{"compound": "amorphous In-Ga-Zn-O (In:Ga:Zn = 2:1:1)", "system": "O atom (bonded to 2 In, 1 Ga and 1 Zn; 3.13 Å from the defect) at an O vacancy holding two H (charge 0; as two H on metals; the missing O was bonded to 1 In, 1 Ga and 1 Zn; nearest metals Zn at 1.5 Å, Ga at 2.0 Å, In at 2.2 Å, Ga at 2.8 Å and Zn at 3.7 Å)", "method": "r²SCAN", "remark": "not checked against measurements; a learned potential made the glass; with the core hole its sign may differ", "initial-state O 1s binding energy relative to the average for oxygen in the defect-free film [eV]": 0.13, "initial-state chemical shift of the O 1s XPS binding energy from the same atom's defect-free value [eV]": -0.07}
{"compound": "InGaZnO4 with an amorphous structure", "system": "O atom (bonded to 1 In, 2 Ga and 1 Zn; 3.37 Å from the defect) at interstitial H (charge -1; as a hydroxyl; nearest metals Zn at 2.4 Å, In at 2.6 Å, In at 2.6 Å, Zn at 2.8 Å and In at 3.2 Å)", "method": "r²SCAN", "remark": "not checked against measurements; a learned potential made the glass; it may ionize in a larger cell; metals trap two of the electrons, and in HSE06 such forms are almost never as stable as charge +1; includes a lasting rearrangement of the glass; without the cell's charged background, about 0.2 eV higher per unit of positive charge; with the core hole its sign may differ", "initial-state O 1s binding energy relative to the average for oxygen in the defect-free film [eV]": 0.11, "initial-state chemical shift of the O 1s XPS binding energy from the same atom's defect-free value [eV]": -0.03}
{"compound": "amorphous In-Ga-Zn oxide (In:Ga:Zn = 1:2:1)", "system": "O atom (neighbours Ga at 1.82 Å (which has 4 O), Zn at 1.97 Å (4 O), In at 2.15 Å (6 O); 2.62 Å from the defect) at an O vacancy holding one H (charge -1; as H on metal; the missing O was bonded to 1 In, 1 Ga and 1 Zn; nearest metals In at 2.0 Å, Zn at 2.1 Å, Ga at 2.6 Å, Ga at 3.2 Å and Zn at 3.5 Å)", "method": "r²SCAN", "remark": "not checked against measurements; a learned potential made the glass; metals trap two of the electrons, and in HSE06 such forms are almost never as stable as charge +1; includes a lasting rearrangement of the glass; without the cell's charged background, about 0.2 eV higher per unit of positive charge; with the core hole its sign may differ", "initial-state O 1s binding energy relative to the average for oxygen in the defect-free film [eV]": -0.13, "initial-state chemical shift of the O 1s XPS binding energy from the same atom's defect-free value [eV]": -0.43}
{"compound": "amorphous In-Ga-Zn-O (In:Ga:Zn = 5:1:3)", "system": "O atom (bonded to 2 In, 1 Ga and 1 Zn; 3.60 Å from the defect) at an O vacancy (charge 0; the missing O was bonded to 3 In and 1 Zn; nearest metals In at 1.7 Å, In at 1.8 Å, In at 2.7 Å, Zn at 2.7 Å and In at 3.6 Å)", "method": "r²SCAN", "remark": "not checked against measurements; a learned potential made the glass; with the core hole its sign may differ", "initial-state O 1s binding energy relative to the average for oxygen in the defect-free film [eV]": 0.27, "initial-state chemical shift of the O 1s XPS binding energy from the same atom's defect-free value [eV]": -0.13}
{"compound": "a-Ga-Zn-O (cation ratio Ga:Zn = 1:5)", "system": "O atom (bonded to 1 Ga and 3 Zn; 2.61 Å from the defect) at an O vacancy (charge 0; the missing O was bonded to 1 Ga and 3 Zn; nearest metals Zn at 1.3 Å, Zn at 1.6 Å, Zn at 1.8 Å, Ga at 2.3 Å and Zn at 3.3 Å)", "method": "r²SCAN", "remark": "not checked against measurements; a learned potential made the glass; with the core hole its sign may differ", "initial-state O 1s binding energy relative to the average for oxygen in the defect-free film [eV]": 0.35, "initial-state chemical shift of the O 1s XPS binding energy from the same atom's defect-free value [eV]": 0.08}
{"compound": "a-In-Ga-O (cation ratio In:Ga = 1:1)", "system": "O atom (bonded to 3 In; 3.85 Å from the defect) at interstitial H (charge -1; as a hydroxyl; nearest metals Ga at 2.5 Å, In at 2.6 Å, Ga at 2.8 Å, In at 3.2 Å and In at 3.3 Å)", "method": "r²SCAN", "remark": "not checked against measurements; a learned potential made the glass; metals trap two of the electrons, and in HSE06 such forms are almost never as stable as charge +1; without the cell's charged background, about 0.2 eV higher per unit of positive charge; with the core hole its sign may differ", "initial-state O 1s binding energy relative to the average for oxygen in the defect-free film [eV]": -0.24, "initial-state chemical shift of the O 1s XPS binding energy from the same atom's defect-free value [eV]": -0.09}
{"compound": "amorphous In-Ga-Zn oxide (In:Ga:Zn = 1:3:2)", "system": "O atom (bonded to 1 In and 3 Zn; 3.98 Å from the defect) at an O vacancy holding one H (charge -1; as H on metal; the missing O was bonded to 1 In and 3 Ga; nearest metals Ga at 1.8 Å, Ga at 2.2 Å, In at 2.2 Å, Ga at 2.4 Å and Ga at 3.0 Å)", "method": "r²SCAN", "remark": "not checked against measurements; a learned potential made the glass; metals trap two of the electrons, and in HSE06 such forms are almost never as stable as charge +1; includes a lasting rearrangement of the glass; without the cell's charged background, about 0.2 eV higher per unit of positive charge; with the core hole its sign may differ", "initial-state O 1s binding energy relative to the average for oxygen in the defect-free film [eV]": -0.18, "initial-state chemical shift of the O 1s XPS binding energy from the same atom's defect-free value [eV]": -0.02}
{"compound": "amorphous In-Ga-Zn oxide (In:Ga:Zn = 5:1:6)", "system": "O atom (bonded to 1 Ga and 3 Zn; 2.92 Å from the defect) at interstitial H (charge +1; as a hydroxyl; nearest metals Zn at 2.6 Å, Zn at 2.6 Å, In at 2.6 Å, Zn at 2.8 Å and Zn at 2.8 Å)", "method": "r²SCAN", "remark": "not checked against measurements; a learned potential made the glass; includes a lasting rearrangement of the glass; without the cell's charged background, about 0.2 eV higher per unit of positive charge; with the core hole its sign may differ", "initial-state O 1s binding energy relative to the average for oxygen in the defect-free film [eV]": 1.11, "initial-state chemical shift of the O 1s XPS binding energy from the same atom's defect-free value [eV]": 0.04}
{"compound": "amorphous In-Ga-Zn-O (In:Ga:Zn = 4:2:3)", "system": "O atom (bonded to 2 In and 1 Zn; to 3 In and 1 Zn without the defect; 2.43 Å from the defect) at an O vacancy (charge +2; the missing O was bonded to 1 In, 1 Ga and 2 Zn; nearest metals Zn at 2.1 Å, In at 2.5 Å, Ga at 2.6 Å, Zn at 2.7 Å and Zn at 3.5 Å)", "method": "r²SCAN", "remark": "not checked against measurements; a learned potential made the glass; includes a lasting rearrangement of the glass; without the cell's charged background, about 0.2 eV higher per unit of positive charge; with the core hole its sign may differ", "initial-state O 1s binding energy relative to the average for oxygen in the defect-free film [eV]": 0.50, "initial-state chemical shift of the O 1s XPS binding energy from the same atom's defect-free value [eV]": -0.01}
{"compound": "a-In-Zn-O (cation ratio In:Zn = 2:1)", "system": "O atom (bonded to 3 In; 3.11 Å from the defect) at interstitial H (charge -1; as H on metal; nearest metals In at 1.9 Å, In at 2.1 Å, In at 3.6 Å, In at 3.7 Å and In at 3.8 Å)", "method": "r²SCAN", "remark": "not checked against measurements; a learned potential made the glass; usually not the lowest form at this charge; without the cell's charged background, about 0.2 eV higher per unit of positive charge; with the core hole its sign may differ", "initial-state O 1s binding energy relative to the average for oxygen in the defect-free film [eV]": -0.52, "initial-state chemical shift of the O 1s XPS binding energy from the same atom's defect-free value [eV]": 0.08}
{"compound": "amorphous In-Ga-Zn oxide (In:Ga:Zn = 1:1:2)", "system": "O atom (bonded to 1 In, 1 Ga and 1 Zn; 3.65 Å from the defect) at interstitial H (charge -1; as H on metal; nearest metals In at 1.8 Å, In at 2.0 Å, In at 2.9 Å, Zn at 3.0 Å and Zn at 3.0 Å)", "method": "r²SCAN", "remark": "not checked against measurements; a learned potential made the glass; usually not the lowest form at this charge; includes a lasting rearrangement of the glass; without the cell's charged background, about 0.2 eV higher per unit of positive charge; with the core hole its sign may differ", "initial-state O 1s binding energy relative to the average for oxygen in the defect-free film [eV]": -0.41, "initial-state chemical shift of the O 1s XPS binding energy from the same atom's defect-free value [eV]": 0.02}
{"compound": "amorphous In-Ga-Zn-O (In:Ga:Zn = 2:1:2)", "system": "O atom (bonded to 2 In, 1 Ga and 1 Zn; 3.53 Å from the defect) at an O vacancy holding two H (charge +2; as one H on metal and a hydroxyl; the missing O was bonded to 2 In and 2 Zn; nearest metals In at 2.2 Å, In at 2.6 Å, Zn at 2.7 Å, Zn at 3.0 Å and In at 3.8 Å)", "method": "r²SCAN", "remark": "not checked against measurements; a learned potential made the glass; the structure isn't a minimum in HSE06; without the cell's charged background, about 0.2 eV higher per unit of positive charge; with the core hole its sign may differ", "initial-state O 1s binding energy relative to the average for oxygen in the defect-free film [eV]": 0.38, "initial-state chemical shift of the O 1s XPS binding energy from the same atom's defect-free value [eV]": 0.02}
{"compound": "amorphous In-Ga-Zn-O (In:Ga:Zn = 3:1:1)", "system": "O atom (bonded to 2 In, 1 Ga and 1 Zn; 3.39 Å from the defect) at an O vacancy (charge 0; the missing O was bonded to 3 In; nearest metals In at 1.9 Å, In at 1.9 Å, In at 2.0 Å, Ga at 3.5 Å and In at 3.8 Å)", "method": "r²SCAN", "remark": "not checked against measurements; a learned potential made the glass; with the core hole its sign may differ", "initial-state O 1s binding energy relative to the average for oxygen in the defect-free film [eV]": 0.38, "initial-state chemical shift of the O 1s XPS binding energy from the same atom's defect-free value [eV]": -0.05}
{"compound": "a-Ga-Zn-O (cation ratio Ga:Zn = 1:2)", "system": "O atom (bonded to 1 Ga and 2 Zn; 3.27 Å from the defect) at an O vacancy (charge +2; the missing O was bonded to 2 Ga and 2 Zn; nearest metals Ga at 2.1 Å, Zn at 2.4 Å, Zn at 2.8 Å, Ga at 3.0 Å and Zn at 3.4 Å)", "method": "r²SCAN", "remark": "not checked against measurements; a learned potential made the glass; includes a lasting rearrangement of the glass; without the cell's charged background, about 0.2 eV higher per unit of positive charge; with the core hole its sign may differ", "initial-state O 1s binding energy relative to the average for oxygen in the defect-free film [eV]": -0.33, "initial-state chemical shift of the O 1s XPS binding energy from the same atom's defect-free value [eV]": 0.16}
{"compound": "a-In-Ga-O (cation ratio In:Ga = 3:1)", "system": "O atom (bonded to 1 In and 2 Ga; 2.50 Å from the defect) at interstitial H (charge +1; as a hydroxyl; nearest metals Ga at 2.4 Å, In at 2.5 Å, Ga at 2.5 Å, In at 2.5 Å and In at 2.6 Å)", "method": "r²SCAN", "remark": "not checked against measurements; a learned potential made the glass; the structure isn't a minimum in HSE06; without the cell's charged background, about 0.2 eV higher per unit of positive charge; with the core hole its sign may differ", "initial-state O 1s binding energy relative to the average for oxygen in the defect-free film [eV]": 0.05, "initial-state chemical shift of the O 1s XPS binding energy from the same atom's defect-free value [eV]": 0.04}
{"compound": "amorphous In-Ga-Zn-O (In:Ga:Zn = 10:1:1)", "system": "O atom (bonded to 4 In; 3.51 Å from the defect) at an O vacancy holding one H (charge +1; as H on metal; the missing O was bonded to 4 In; nearest metals In at 2.2 Å, In at 2.2 Å, In at 2.3 Å, In at 2.3 Å and In at 3.4 Å)", "method": "r²SCAN", "remark": "not checked against measurements; a learned potential made the glass; without the cell's charged background, about 0.2 eV higher per unit of positive charge; with the core hole its sign may differ", "initial-state O 1s binding energy relative to the average for oxygen in the defect-free film [eV]": 0.15, "initial-state chemical shift of the O 1s XPS binding energy from the same atom's defect-free value [eV]": 0.11}
{"compound": "a-In-Zn-O (cation ratio In:Zn = 1:3)", "system": "O atom (bonded to 2 In and 2 Zn; 3.39 Å from the defect) at an O vacancy holding one H (charge -1; as H on metal; the missing O was bonded to 1 In and 3 Zn; nearest metals Zn at 1.5 Å, Zn at 1.8 Å, In at 2.0 Å, Zn at 2.5 Å and Zn at 3.1 Å)", "method": "r²SCAN", "remark": "not checked against measurements; a learned potential made the glass; it may ionize in a larger cell; metals trap two of the electrons, and in HSE06 such forms are almost never as stable as charge +1; without the cell's charged background, about 0.2 eV higher per unit of positive charge; with the core hole its sign may differ", "initial-state O 1s binding energy relative to the average for oxygen in the defect-free film [eV]": 0.12, "initial-state chemical shift of the O 1s XPS binding energy from the same atom's defect-free value [eV]": -0.05}